the reaction W((CH3)3CN)(N(CH3)2)2* → W((CH3)3CN)(N(CH3)2)* + N(CH3)2* on W(110); rev-vdW-DF2 (remark: this method missed its lab check); Ea from the adsorbed reactant 1.04 eV
a Si dangling bond (backed by three C) near the interface of SiO2 on 4H-SiC(11-20), 0.8 Å into the 4H-SiC from interface 2, Fermi level at the VBM of 4H-SiC, against H2 molecules; HSE06 (remark: one site in one model; not checked against measurements); E^f (q = +1), H-passivated site as reference -0.30 eV; E^f (q = 0), H-passivated site as reference 1.39 eV; E^f (q = -1), H-passivated site as reference 4.33 eV
PhSH adsorbed on bare Mo(110), non-dissociative adsorption, θ = 0.89 nm⁻²; r2SCAN+rVV10 (remark: at best metastable, as a reacted form is lower in r2SCAN+rVV10); surface distortion energy 0.36 eV; ΔE_def of the adsorbate 1.56 eV; interaction term of the adsorption energy, with adsorbate and surface in their deformed geometries -5.72 eV; change in nonlocal dispersion energy on adsorption -0.84 eV
gas-phase reaction SiH3OCH(CH3)2 → SiH3OCHCH3 + CH3; a collision-limit estimate on CCSD(T)//PBE0-D3(BJ) with Lindemann falloff (remark: not checked against measurements); log10 of the upper-bound first-order rate constant (s⁻¹) at 300 °C under 100 Pa of N₂ -13.7
amorphous InGaZnO4, In atom (bonded to 6 O; 3.17 Å from the defect) at interstitial H (charge -1; as H on metal; nearest metals Zn at 1.8 Å, In at 2.0 Å, Ga at 2.8 Å, Ga at 3.1 Å and In at 3.2 Å); r²SCAN (remark: not checked against measurements; a learned potential made the glass; usually not the lowest form at this charge; without the cell's charged background, about 0.2 eV higher per unit of positive charge; with the core hole its sign may differ); In 1s binding energy shift in the initial-state approximation, relative to the In mean in the pristine film 0.14 eV; In 1s binding energy shift in the initial-state approximation, relative to the same atom without the defect 0.12 eV
methylated amorphous SiO₂ as a model for SiOCH, with 2.8 Si–CH₃ nm⁻² and 1.4 OH nm⁻², reaction Ru(tmm)(CO)3 → Ru(tmm)(CO)2* + CO (Ru(tmm)(CO)3 = tricarbonyl(trimethylenemethane)ruthenium) at a full inhibitor layer of butyl(dimethylamino)dimethylsilane (bound by SiMe2(nBu)(NMe2) + H* → SiC6H15* + C2H7N; 0.7 per nm²), slab cell with a surface area of 1.45 nm²; r2SCAN+rVV10 (remark: not checked against measurements; from a constrained structure, not a true saddle; one patch of a glass that a learned potential made; the slab may have a lower form); ETS relative to the separated reactants 1.39 eV; activation barrier from the adsorbed state 2.03 eV; change in transition-state energy on inhibition, inhibited minus uninhibited, most favourable site on each surface 0.19 eV
hydroxylated (001) surface of monoclinic HfO₂, bearing 7.6 bridging OH groups per square nanometre, reaction O-H* + (O)2Hf(NEtMe)2* → (O)3Hf(NEtMe)* + HNEtMe (later ligand exchange; following O-H* + Hf(NEtMe)4 → O-Hf(NEtMe)3* + HNEtMe and then O-H* + O-Hf(NEtMe)3* → (O)2Hf(NEtMe)2* + HNEtMe; the grafted Hf is bonded to three O of the surface), lateral cell area of 1.06 nm²; transition-state theory on rev-vdW-DF2//r2SCAN+rVV10 (remark: r2SCAN+rVV10 missed its lab check on barriers; may be largely strain); log10 k (k in s⁻¹) at 100 °C 5.7; log10 k (k in s⁻¹) at 200 °C 7.4; log10 k (k in s⁻¹) at 300 °C 8.4; log10 k (k in s⁻¹) at 400 °C 9.1
Ag monomer on monolayer WSe₂; transition-state theory on HSE06//r2SCAN+rVV10 with r2SCAN+rVV10's prefactor (remark: the same calculation in r2SCAN+rVV10 missed its lab check on barriers; only a scale, as the barrier is under 3 kT); hopping rate per path in the easiest direction at 25 °C 1.8e+11 s⁻¹; hopping rate per path in the easiest direction at 100 °C 2.4e+11 s⁻¹; hopping rate per path in the easiest direction at 250 °C 3.5e+11 s⁻¹; hopping rate per path in the easiest direction at 400 °C 4.3e+11 s⁻¹
orthorhombic TiSi₂ in Cmcm, oxygen displaced off-center from the titanium lattice site; r²SCAN (remark: not checked against measurements); ΔEf relative to the most stable O site (Ti-rich limit set by E_f = 0 for a native defect) 2.48 eV; ΔEf relative to the most stable O site (Si-rich limit set by E_f = 0 for a native defect) 0.00 eV; E_f − E_f,min for O sites at mid-range chemical potentials 0.66 eV
β-Si3N4 in P63/m, In on Si's site, charge -1, no free-carrier scattering, 1e20 defects/cm³, averaged over directions; PBEsol (partly with r2SCAN force constants) + T-matrix and Boltzmann transport (remark: the same calculation in r2SCAN missed its lab check on dopants that give free carriers; the defect's scattering is probably a little low; may not be converged in the phonon mesh; this method makes the pure crystal's conductivity far too high); κ_lat at room temperature with the defect modeled as a pure force-constant perturbation 82.1 W/m·K
amorphous multicomponent oxide with In, Ga and Zn cations in a mole ratio of 5:1:3, metal with a share of the trapped electrons at interstitial H (charge -1; with two electrons trapped on metals); r²SCAN (remark: such values missed their lab check, which had only other elements; a learned potential made the glass; most sites may ionize in a larger cell; some sites aren't minima in HSE06; most sites include a lasting rearrangement of the glass; most sites are probably less stable than at charge +1); mean absolute ¹¹⁵In NQCC (C_Q) for 21 sites occupied by In 240 MHz; ¹¹⁵In C_Q magnitude (min. of 21 In sites) 121 MHz; ¹¹⁵In C_Q magnitude (max. of 21 In sites) 422 MHz; ¹¹⁵In NQCC (C_Q) magnitude scatter (1σ, N = 21 In sites) 73 MHz; absolute value of C_Q(¹¹⁵In), averaged over the 4 sites with 3-fold oxygen coordination 320 MHz; absolute value of C_Q(¹¹⁵In), averaged over the 12 sites with 4-fold oxygen coordination 226 MHz
a-Al₂O₃ with a surface OH coverage of 7.2 per nm², dicarbonyl(methylcyclopentadienyl)(nitrosyl)molybdenum adsorbed on a full inhibitor layer of (dimethylamino)trimethylsilane (bound by SiMe3(NMe2) + H* → SiC3H9* + C2H7N; 2.7 per nm²), less one molecule per cell,, slab cell with a surface area of 1.11 nm²; r2SCAN+rVV10 (remark: not checked against measurements; one patch of a glass that a learned potential made; the slab has a lower form); adsorption energy of the intact molecule, negative when bound -0.86 eV
Ni(dmap) adsorbed on Al/Ni-terminated NiAl(110), dmap: 1-dimethylamino-2-propoxide; RPBE//rev-vdW-DF2 (remark: the same calculation in rev-vdW-DF2 missed its lab check); ΔEf (vs. Ni(s), CH₄(g), H₂O(g), NH₃(g), H₂(g)) 5.66 eV
amorphous Ga-Zn-O with Ga:Zn = 1:5, O atom (bonded to 4 Zn; 3.03 Å from the defect) at an O vacancy (charge +2; the missing O was bonded to 4 Zn; nearest metals Zn at 2.4 Å, Zn at 2.5 Å, Zn at 2.5 Å, Zn at 2.7 Å and Zn at 3.6 Å); LAK on r2SCAN geometries (remark: such values missed their lab check; a learned potential made the glass); C_Q (e²qQ/h) of ¹⁷O 2.86 MHz
cyclo[C(C(CH)(CH₃))CHCHC(CH₃)CHCH](ads) + O(ads) → cyclo[C(C(CH)(CH₃))CHCHC(CH₂)CHCH](ads) + OH(ads) on Ru(101̄1); r2SCAN+rVV10//rev-vdW-DF2 (remark: not checked against measurements); ΔrE for separately adsorbed species -0.08 eV
Si(100)-(2×1), with one H on each dimer atom, reaction Si-H* + HfI4 → Si-I* + HfHI3, 1.18 nm² cell, gas at 10 Pa; transition-state theory on rev-vdW-DF2//r2SCAN+rVV10 (remark: not checked against measurements); activation energy from the local Arrhenius slope for gaseous product desorption at 250 °C 0.70 eV; log10(k_des/s⁻¹) of the gaseous product at 250 °C 11.5
5-atom tungsten nucleus on the clean GaN(101̄0) surface, prior to any reaction with the substrate; PBEsol (remark: the same calculation in r2SCAN+rVV10 missed its lab check; a larger cell may hold a lower, longer shape; rests on an intact structure that is metastable against reacting with the surface); energy of the heaped or upright form less the flat-lying form 0.69 eV
wurtzite ZnO in P63mc, Ag on Zn's site next to interstitial H, charge 0, atom: Ag with 1 H at 1.96 Å, 3 O at 2.18 to 2.20 Å and 2 Zn at 2.82 Å, part of the defect; r²SCAN; Ag Bader charge q (ground state) 0.50 e
SiBr2 adsorbed on Si-terminated ZrSi2(021) (axes c < a < b); optB88-vdW//rev-vdW-DF2 (remark: the same calculation in rev-vdW-DF2 missed its lab check; some starts fell apart, so it may be short-lived); adsorbate binding energy (negative = attractive) -2.33 eV; reaction energy to form it from the gases HBr, SiH₄ and H₂ -2.60 eV
cubic Nb in Im3̄m, Coᵢ diffusion; optB86b-vdW on r2SCAN geometries (remark: the same calculation in r2SCAN missed its lab check); E_saddle,max − E_sub 2.14 eV
bare monoclinic ZrO2(-111), O atom (in HO2; bonded to H and O, and to Zr of the surface) of reacted H2O2 (split into HO2 (on Zr) and H (on O)), coverage 0.75 per nm²; PBEsol ΔSCF on r2SCAN+rVV10 geometries (remark: not checked against measurements; other products may be lower; less sure, as electrons probably drifted into a level that the hole pulls down); O 1s BE shift (ref. O bound to H and O in H₂O₂ gas) -2.40 eV
hcp Co in P63/mmc, Ta on Co's site next to a vacancy of Co, in the lowest form on its migration path; PBEsol (remark: a rival form or path lies close; the same calculation in RPBE missed its lab check); lowest principal elastic dipole moment (positive sign: defect expands the lattice) -0.8 eV; intermediate eigenvalue of the elastic dipole tensor (positive for lattice expansion) 1.0 eV; P1 (elastic dipole principal values ordered P1 ≥ P2 ≥ P3, positive for dilatation of the crystal) 5.5 eV
amorphous multicomponent oxide with In, Ga and Zn cations in a mole ratio of 1:1:2, Zn atom (bonded to 4 O; 3.71 Å from the defect) at an O vacancy holding one H (charge -1; as H on metal; the missing O was bonded to 1 In, 1 Ga and 2 Zn; nearest metals Zn at 2.0 Å, Ga at 2.0 Å, In at 2.1 Å, Zn at 2.3 Å and Zn at 3.4 Å); HSE06 on r2SCAN geometries (remark: such values missed their lab check; a learned potential made the glass; it may ionize in a larger cell; metals trap two of the electrons, and in HSE06 such forms are almost never as stable as charge +1); ⁶⁷Zn quadrupole coupling constant (C_Q) 18.5 MHz
AlN, Mg incorporated on the Al sublattice, net charge -1 e; HSE06; on-site spring constant k_min of magnesium in the most compliant direction 13.0 eV/Å²; intermediate principal on-site spring constant k_mid of magnesium 15.5 eV/Å²; largest eigenvalue of the on-site force-constant matrix of Mg 15.5 eV/Å²
amorphous In-Zn-O with In:Zn = 1:3, Zn atom (bonded to 4 O at 1.96 to 2.10 Å) (the higher in coupling of 2 such), defect-free quenched configuration #4; HSE06 on r2SCAN geometries (remark: such values missed their lab check; a learned potential made the glass; the sign means little, as η is near 1); ⁶⁷Zn quadrupole coupling constant (C_Q) 18.3 MHz
SiC in P63mc, cleavage through a sheet of interstitial H in the (0001) plane, 4H polytype, 24.4 H per nm² or 2 per primitive cell of the plane, neutral cell, cut between atomic planes 1.89 Å apart, with Si outermost on one side and C on the other, with H on the relaxed surface after cleaving; r²SCAN (remark: may depend on the slab's thickness; may be a surface state); depth of the highest filled level below the vacuum level (of the face with H, on the side cut with Si outermost) 6.22 eV; depth of the highest filled level below the vacuum level (of the face with H, on the side cut with C outermost) 3.76 eV
Si–O bond-breaking reaction of Si(SiH₃)₃-OH (a cluster representing silicon) with HF in water, explicit solvation by 3 further H2O, 1 mol dm⁻³ etchant, by an associative mechanism; PBE0-D3(BJ)/SMD//B3LYP-D4 (remark: this method missed its lab check); ΔG of the reactant complex vs. separated reactants (25 °C) 14.5 kJ mol⁻¹; Gibbs free energy of the first transition state (Si-F bond formation and 2 H transfers) relative to the separated reactants at 25 °C 69.1 kJ mol⁻¹; Gibbs free energy of the intermediate (adduct) relative to the separated reactants at 25 °C 68.5 kJ mol⁻¹; G_rel of the product complex (25 °C, reference: infinitely separated reactants) 15.3 kJ mol⁻¹
solid Ga2(NEt2)2H4, molecular solid, P21/c, 2 f.u. per primitive cell, assumed isostructural with the aluminum analogue; rev-vdW-DF2; density ρ 1.458 g/cc; unique-axis length 12.846 Å
Bi substituting for Cu at the Σ5 (210)[001] symmetric tilt grain boundary in fcc Cu, one Bi atom per 0.14 nm² of boundary, pulled along its normal at 0 K with the lateral lattice held, 30-site bicrystal 3.6 Å across at its narrowest with boundaries 12 Å apart, strain counted from the clean bicrystal's length, tension positive; RPBE; σnn(ε = 18%) 7.9 GPa; σnn(ε = 19.5%) 8.5 GPa
reaction cyclo[CCHCHCHCH]* → CHCHCHCCH* on Si-terminated MnP-type RhSi(011) (axes b < a < c); r2SCAN+rVV10//rev-vdW-DF2 (remark: the same calculation in rev-vdW-DF2 missed its lab check); Ea from the adsorbed reactant 1.47 eV